The 119Sn Mössbauer spectrum of Na3In3SnO8 in R-3m was studied in DFT-r2SCAN, where its Sn Mössbauer isomer shift with respect to CaSnO3 or SnO2 equals 0.30 mm/s, its electric quadrupole splitting at the tin nucleus equals -0.45 mm/s, its principal component of the electric field gradient at the tin site equals 5.45 ×10²¹ V/m² and its Sn quadrupolar asymmetry parameter η_Q equals 0.00. Within DFT-r2SCAN, As7 Dy2 Ni12 in P-6 is found to have a rigidity modulus of 53.6 GPa, a Young's modulus (Y) of 145 GPa, a Poisson ratio of 0.35, a crystal density of 9.09 g/cc, a bulk modulus B of 161 GPa and a universal elastic anisotropy index of 0.06. Mn2 Mo1 Se4 in P1 was studied in DFT-HSE06, where its calculated minimum vertical gap between the valence and conduction bands equals 0.26 eV. Sb1 Sc1 Sr1 in P4/nmm was studied in r²SCAN+rVV10, where its Sr magnetic moment equals 0.13 μ_B and its Sc magnetic moment equals 0.80 μ_B. Within r²SCAN shifted to the HSE06 gap, Ba1 Be2 H6 in C2/c is found to have a n (λ = 589 nm, E at 32° to a) of 1.90, a n_b(589 nm) of 1.94 and a refractive index at 589 nm at 15° to the c axis of 1.97. ScMg4Au5 in P4/mmm was studied in DFT-r2SCAN, where its n(Sc 3d) per atom summed over filled states equals 2.0, its centre of gravity of the occupied Sc 3d states with respect to the Fermi energy equals -2.54 eV, its n(Au 5d) per atom summed over filled states equals 9.8 and its centre of gravity of the occupied Au 5d states with respect to the Fermi energy equals -5.08 eV. Within DFT-r2SCAN, Na2(OH)Cl in P21/m is found to have an average Bader charge of Na of 0.88 e, an average Bader charge of O of -1.40 e, an average Bader charge of H of 0.52 e and an average Bader charge of Cl of -0.88 e. β-Ga2Se3 in Cc was studied in DFT-r2SCAN, where its electron density-of-states effective mass equals 0.19 mₑ, its 300 K effective density of conduction-band states N_C equals 2e+18 cm⁻³, its energy separation between the two lowest conduction bands equals 0.51 eV, its m_h equals 0.75 mₑ, its valence-band density-of-states effective mass equals 1.4 mₑ and its effective DOS N_v (T = 300 K) equals 4.1e+19 cm⁻³. Within r²SCAN+rVV10, Sm2Te2S in Cmcm is found to have a volume of 29.7 A^3/atom. Al4 Ca2 Mg1 Pd3 in P-4m2 was studied in DFT-r2SCAN, where its ρλ product along the least favorable axis equals 27.0 ×10⁻¹⁶ Ω m². Within DFT-r2SCAN, FeRu4Ga3 in I4/mmm is found to have a plasma energy ħω_p of 3.59 eV, a v_F,rms of 3.11 ×10⁵ m/s, a ρ_0λ product of 13.4 ×10⁻¹⁶ Ω m², a minimum plasma frequency of 3.40 eV, an ω_p,max of 3.68 eV and an electrical resistivity times electron mean free path (ρ·λ) for transport along the best axis of 12.6 ×10⁻¹⁶ Ω m². Ta2Ge in Pnma was studied in DFT-r2SCAN, where its density of states at the Fermi level with spin-orbit coupling equals 0.28 per eV per atom.